Calculated properties

Formula	Case	Method	Remark	Optical permittivity perpendicular to c	Optical permittivity along c
wurtzite-type Al0.67Sc0.33N with gallium substituted on 16.7% of the cation sites	(0001) film, εxx = εyy = -3%, single SQS cell (Al24Sc16Ga8N48)	r2SCAN+rVV10	this method missed its lab check	5.13	5.33
wurtzite AlN with Sr on 8.33% of the cation sites and Zr on 8.33% of the cation sites	stress-free, one quasi-random Al40Sr4Zr4N48 cell	DFT-PBEsol	the same calculation in r2SCAN+rVV10 missed its lab check	5.23	5.48
wurtzite-type AlN with lutetium substituted on 8.33% of the cation sites	(0001) film, εxx = εyy = +3%, single SQS cell (Al44Lu4N48)	r2SCAN+rVV10	this method missed its lab check	4.49	4.65
wurtzite-type GaN with boron substituted on 8.33% of the cation sites	(0001) film, εxx = εyy = +2%, single SQS cell (Ga44B4N48)	DFT-PBEsol	the same calculation in r2SCAN+rVV10 missed its lab check	6.03	6.04
cation-deficient wurtzite Al0.67Sc0.33N with 2.08% of cation sites vacant to compensate Hf on 6.25% of cation sites	zero stress, one Al28Sc16Hf3N48 special quasirandom structure (SQS)	DFT-r2SCAN	the same calculation in r2SCAN+rVV10 missed its lab check	5.13	5.42
Mg/Ta co-substituted wurtzite AlN with cation-site fractions of 16.7% Mg and 8.33% Ta	(0001) film, εxx = εyy = +2%, single SQS cell (Al36Mg8Ta4N48)	r2SCAN+rVV10	this method missed its lab check	4.61	4.86
cation-deficient wurtzite Zn0.67Mg0.33O with 4.17% of cation sites vacant to compensate Al on 8.33% of cation sites	zero stress, one Zn26Mg16Al4O48 special quasirandom structure (SQS)	DFT-HSE06	the same calculation in r2SCAN+rVV10 missed its lab check	3.20	3.26
wurtzite ZnO:Mg with 25% cation substitution and Mg columns running along the c axis	Zn36Mg12O48 periodic cell, no epitaxial constraint, relaxed lattice	DFT (LDA)	the same calculation in r2SCAN+rVV10 missed its lab check	4.20	4.29
Li/Si co-substituted wurtzite AlN with cation-site fractions of 8.33% Li and 16.7% Si	zero stress, one Al36Si8Li4N48 special quasirandom structure (SQS)	DFT (LDA)	the same calculation in r2SCAN+rVV10 missed its lab check	4.50	4.70
Zn/Zr co-substituted wurtzite AlN with cation-site fractions of 16.7% Zn and 16.7% Zr	(0001) film, εxx = εyy = +1%, single SQS cell (Al32Zn8Zr8N48)	r2SCAN+rVV10	this method missed its lab check	5.25	5.44
wurtzite AlN with Y on 8.33% of the cation sites	(0001) film at +2% biaxial strain, one quasi-random Al44Y4N48 cell	r2SCAN+rVV10	this method missed its lab check	4.51	4.65
wurtzite-type GaN with scandium substituted on 50% of the cation sites	zero stress, one Ga24Sc24N48 special quasirandom structure (SQS)	DFT-HSE06	the same calculation in r2SCAN+rVV10 missed its lab check	5.45	5.66
wurtzite-type GaN with indium substituted on 33.3% of the cation sites	(0001) film, εxx = εyy = -1%, single SQS cell (Ga32In16N48)	DFT-PBEsol	the same calculation in r2SCAN+rVV10 missed its lab check	6.76	7.05
wurtzite Al0.67Sc0.33N with B on 2.08% of the cation sites	stress-free, one quasi-random Al31Sc16BN48 cell	DFT-PBEsol	the same calculation in r2SCAN+rVV10 missed its lab check	5.44	5.77
wurtzite-type AlN with antimony substituted on 8.33% of the cation sites	zero stress, one Al44Sb4N48 special quasirandom structure (SQS)	DFT (LDA)	the same calculation in r2SCAN+rVV10 missed its lab check	5.38	5.59
wurtzite-type AlN with boron substituted on 12.5% of the cation sites	zero stress, one Al42B6N48 special quasirandom structure (SQS)	DFT-HSE06	the same calculation in r2SCAN+rVV10 missed its lab check	4.23	4.40
wurtzite Al0.67Sc0.33N with substitutional Be (2.08% of cations) and substitutional O (2.08% of anions)	zero stress, one Al31Sc16BeN47O special quasirandom structure (SQS)	r2SCAN+rVV10	this method missed its lab check	4.93	5.18
Ca/Ge co-substituted wurtzite AlN with cation-site fractions of 8.33% Ca and 8.33% Ge	zero stress, one Al40Ca4Ge4N48 special quasirandom structure (SQS)	DFT-PBEsol	the same calculation in r2SCAN+rVV10 missed its lab check	4.85	5.05
Ca/Ta co-substituted wurtzite GaN with cation-site fractions of 33.3% Ca and 16.7% Ta	zero stress, one Ga24Ca16Ta8N48 special quasirandom structure (SQS)	DFT (LDA)	the same calculation in r2SCAN+rVV10 missed its lab check	6.45	6.64
Ca/Hf co-substituted wurtzite Al0.67Sc0.33N with cation-site fractions of 8.33% Ca and 8.33% Hf	zero stress, one Al24Sc16Hf4Ca4N48 special quasirandom structure (SQS)	DFT-r2SCAN	the same calculation in r2SCAN+rVV10 missed its lab check	5.27	5.55
wurtzite-type GaN with scandium substituted on 33.3% of the cation sites	(0001) film, εxx = εyy = +2%, single SQS cell (Ga32Sc16N48)	DFT-r2SCAN	the same calculation in r2SCAN+rVV10 missed its lab check	5.84	5.99
wurtzite-type AlN with scandium substituted on 33.3% of the cation sites	(0001) film, εxx = εyy = +2%, single SQS cell (Al32Sc16N48)	DFT-r2SCAN	the same calculation in r2SCAN+rVV10 missed its lab check	4.99	5.28
Li/Hf co-substituted wurtzite AlN with cation-site fractions of 12.5% Li and 25% Hf	zero stress, one Al30Hf12Li6N48 special quasirandom structure (SQS)	DFT-r2SCAN	the same calculation in r2SCAN+rVV10 missed its lab check	4.97	5.31
Zn/Si co-substituted wurtzite AlN with cation-site fractions of 8.33% Zn and 8.33% Si	(0001) film, εxx = εyy = +3%, single SQS cell (Al40Zn4Si4N48)	DFT (LDA)	the same calculation in r2SCAN+rVV10 missed its lab check	4.70	4.89
cation-deficient wurtzite Zn0.67Mg0.33O with 2.08% of cation sites vacant to compensate Ge on 2.08% of cation sites	zero stress, one Zn30Mg16GeO48 special quasirandom structure (SQS)	DFT-PBEsol	the same calculation in r2SCAN+rVV10 missed its lab check	4.08	4.16
Zn/Si co-substituted wurtzite AlN with cation-site fractions of 16.7% Zn and 16.7% Si	(0001) film, εxx = εyy = +2%, single SQS cell (Al32Zn8Si8N48)	DFT-r2SCAN	the same calculation in r2SCAN+rVV10 missed its lab check	4.52	4.64
wurtzite AlN with Sc on 41.7% of the cation sites	(0001) film at -1% biaxial strain, one quasi-random Al28Sc20N48 cell	DFT (LDA)	the same calculation in r2SCAN+rVV10 missed its lab check	5.55	5.87
wurtzite Al0.75Sc0.25N with Mg on 2.08% of the cation sites and Si on 2.08% of the cation sites	stress-free, one quasi-random Al34Sc12SiMgN48 cell	r2SCAN+rVV10	this method missed its lab check	4.79	5.01
wurtzite Al0.75Sc0.25N with substitutional Ca (4.17% of cations) and substitutional O (4.17% of anions)	zero stress, one Al34Sc12Ca2N46O2 special quasirandom structure (SQS)	r2SCAN+rVV10	this method missed its lab check	4.79	4.99
ZnO in the B4 (wurtzite) structure	(0001) film, -2% epitaxial strain	DFT (LDA)	the same calculation in r2SCAN+rVV10 missed its lab check	5.04	5.21
wurtzite AlN with Li on 8.33% of the cation sites and P on 8.33% of the cation sites	stress-free, one quasi-random Al40Li4P4N48 cell	r2SCAN+rVV10	this method missed its lab check	4.31	4.54
wurtzite-type Al0.75Sc0.25N with lutetium substituted on 2.08% of the cation sites	zero stress, one Al35Sc12LuN48 special quasirandom structure (SQS)	r2SCAN+rVV10	this method missed its lab check	4.85	5.05